r2SCAN meta-GGA run on Mg2HgSe2Te (space group Cmc21) finished: cell volume per atom = 29.3 Å^3/atom
DFT (PBEsol) run on K2SnAs2 (space group Ibam), +1.6% uniaxial strain along [010] finished: CBM effective mass = 0.16 m0